DFT results

Formula & Symmetry & Case & Functional & Remark & Result & lab value \\
\hline
rhombohedral HgCd₂O₃ & R3̄m, rhombohedral & mercury self-interstitial (Hgᵢ) & r2SCAN with HSE06 band edges & further charges may be stable & transition level ε(+1/+2) measured from the VBM 1.24 eV; transition level ε(+1/+2) measured down from the CBM 0.07 eV; transition level ε(0/+1) measured from the VBM 1.30 eV; transition level ε(0/+1) measured down from the CBM 0.02 eV & - \\
monoclinic Cu₂CdGeTeS₃ & Cm, monoclinic & fluorine-on-sulfur substitution (FS), Wyckoff position 2a (0.88, 0, 0.73) & DD-RSH-CAM & - & transition level ε(-1/+1) measured from the VBM 0.94 eV; transition level ε(-1/+1) measured down from the CBM 0.57 eV & - \\
monoclinic silver permanganate (AgMnO₄) & P2₁/c, monoclinic & chromium-on-manganese substitution (CrMn) & r2SCAN with HSE06 band edges & - & transition level ε(-1/0) measured from the VBM 0.20 eV; transition level ε(-1/0) measured down from the CBM 1.23 eV & - \\
orthorhombic Ga₃Al₂P₃S₃ & Pmm2, orthorhombic & vacant aluminum site (VAl) & HSE06 & further charges may be stable & transition level ε(+1/+3) measured from the VBM 0.10 eV; transition level ε(+1/+3) measured down from the CBM 2.57 eV; transition level ε(-1/+1) measured from the VBM 0.77 eV; transition level ε(-1/+1) measured down from the CBM 1.90 eV; transition level ε(-2/-1) measured from the VBM 1.83 eV; transition level ε(-2/-1) measured down from the CBM 0.84 eV & - \\
rhombohedral Bi₂Se₂S & R3m, rhombohedral & vacant selenium site (VSe), Wyckoff position 3a (0, 0, 0.39) & HSE06 & further charges may be stable & transition level ε(0/+2) measured from the VBM 0.94 eV; transition level ε(0/+2) measured down from the CBM 0.17 eV & - \\
Sr7GeN6 & Pbcn & interstitial N & r2SCAN with HSE06 band edges & further charges may be stable & transition level ε(+1/+3) measured from the VBM 0.12 eV & - \\
rhombohedral ordered Sn₀.₁₂₅Ge₀.₈₇₅Te & R3m, rhombohedral & gadolinium-on-tin substitution (GdSn) & r2SCAN+rVV10 with HSE06 band edges & further charges may be stable; 4f levels left out & transition level ε(0/+1) measured from the VBM 0.55 eV; transition level ε(0/+1) measured down from the CBM 0.00 eV & - \\
Al17O21N3 & P1 & C on N's site, site 1a at 0.48 0.24 0.51 & r2SCAN with HSE06 band edges & - & transition level ε(+2/+3) measured from the VBM 0.14 eV & - \\
cubic Sc₂GeSe₄ & Fd3̄m, cubic & germanium on the selenium site (GeSe) & HSE06 & - & transition level ε(0/+1) measured from the VBM 0.22 eV; transition level ε(0/+1) measured down from the CBM 1.03 eV; transition level ε(-1/0) measured from the VBM 0.67 eV; transition level ε(-1/0) measured down from the CBM 0.57 eV; transition level ε(-2/-1) measured from the VBM 0.81 eV; transition level ε(-2/-1) measured down from the CBM 0.44 eV & - \\
tetragonal cadmium germanium nitride (CdGeN₂) & I4̄2d, tetragonal & nitrogen self-interstitial (Nᵢ) & r2SCAN with HSE06 band edges & further charges may be stable & transition level ε(+2/+3) measured from the VBM 0.25 eV & - \\
vysotskite (palladium sulfide) & - & vacant palladium site (VPd), 4j site at (0.47, 0.26, 0) & HSE06 & further charges may be stable & transition level ε(0/+2) measured from the VBM 0.23 eV; transition level ε(0/+2) measured down from the CBM 0.62 eV; transition level ε(-1/0) measured from the VBM 0.45 eV; transition level ε(-1/0) measured down from the CBM 0.40 eV; transition level ε(-2/-1) measured from the VBM 0.61 eV; transition level ε(-2/-1) measured down from the CBM 0.24 eV & - \\
diamond-cubic Ge & Fd-3m & Al on Ge's site next to In on Ge's site & HSE06 & - & transition level ε(-1/0) measured from the VBM 0.11 eV; transition level ε(-1/0) measured down from the CBM 0.64 eV; transition level ε(-2/-1) measured from the VBM 0.41 eV; transition level ε(-2/-1) measured down from the CBM 0.34 eV & - \\
orthorhombic Ga₂Al₂As₂O₉ & Pbam, orthorhombic & vacant oxygen site (VO), 2c site (0, 0.5, 0) & r2SCAN with HSE06 band edges & - & transition level ε(0/+2) measured from the VBM 1.96 eV; transition level ε(0/+2) measured down from the CBM 3.04 eV & - \\
Cu2CdSiSe2S2 & C2 & S vacancy & HSE06 & - & transition level ε(0/+2) measured from the VBM 0.16 eV; transition level ε(0/+2) measured down from the CBM 1.71 eV; transition level ε(-1/0) measured from the VBM 1.80 eV; transition level ε(-1/0) measured down from the CBM 0.06 eV & - \\
double perovskite Ba₂TmNbO₆ & - & magnesium-on-thulium substitution (MgTm) & r2SCAN with HSE06 band edges & further charges may be stable; 4f levels left out & transition level ε(-1/0) measured from the VBM 0.80 eV; transition level ε(-1/0) measured down from the CBM 3.70 eV & - \\
rhombohedral LaAlO3 & R-3c & Si on Al's site next to Sr on La's site & HSE06 & - & transition level ε(0/+1) measured from the VBM 0.13 eV; transition level ε(0/+1) measured down from the CBM 5.33 eV & - \\
rutile tin dioxide & P4₂/mnm, tetragonal & antimony-on-tin substitution (SbSn) & HSE06 & further charges may be stable & transition level ε(0/+1) measured from the VBM 2.81 eV & SnO2 (P42/mnm): defect level below the conduction band = 0.035 eV (for Sb, donor) \\
diamond cubic silicon & Fd3̄m, cubic & substitutional cadmium atom (CdSi) & HSE06 & - & transition level ε(0/+1) measured from the VBM 0.23 eV; transition level ε(0/+1) measured down from the CBM 0.91 eV; transition level ε(-1/0) measured from the VBM 0.55 eV; transition level ε(-1/0) measured down from the CBM 0.60 eV; transition level ε(-2/-1) measured from the VBM 1.03 eV; transition level ε(-2/-1) measured down from the CBM 0.12 eV & Si (Fd-3m): defect level above the valence band = 0.55 eV (for Cd, acceptor), defect level below the conduction band = 0.45 eV (for Cd, acceptor), defect level above the valence band = 510 meV, or 0.51 eV (single crystal, for Cd, double acceptor, 0/- level, substitutional, Poole-Frenkel corrected, assuming capture cross section varies as T^-2, DLTS), defect level below the conduction band = 0.45 eV (for Cd, double acceptor, (-/--), substitutional) \\
Cu2CdGeSe3S & Cm & Sb on Ge's site & HSE06 & - & transition level ε(0/+1) measured from the VBM 0.78 eV; transition level ε(0/+1) measured down from the CBM 0.24 eV & - \\
monoclinic RbZn(HSeO₃)₂Cl & P2/c, monoclinic & chlorine self-interstitial (Clᵢ) & r2SCAN with HSE06 band edges & further charges may be stable & transition level ε(-1/+1) measured from the VBM 1.84 eV; transition level ε(-1/+1) measured down from the CBM 4.07 eV & - \\
orthorhombic iridium(III) sulfide (Ir₂S₃) & Pbcn, orthorhombic & vacant sulfur site (VS), 4c site (0, 0.55, 0.25) & DD-RSH-CAM & - & transition level ε(-1/0) measured from the VBM 1.11 eV; transition level ε(-1/0) measured down from the CBM 0.48 eV; transition level ε(-2/-1) measured from the VBM 1.35 eV; transition level ε(-2/-1) measured down from the CBM 0.24 eV & - \\
CaY2ZrO6 & R3 & Nb on Zr's site & r2SCAN with HSE06 band edges & - & transition level ε(0/+1) measured from the VBM 4.63 eV; transition level ε(0/+1) measured down from the CBM 1.60 eV; transition level ε(-1/0) measured from the VBM 5.11 eV; transition level ε(-1/0) measured down from the CBM 1.12 eV; transition level ε(-2/-1) measured from the VBM 5.55 eV; transition level ε(-2/-1) measured down from the CBM 0.68 eV & - \\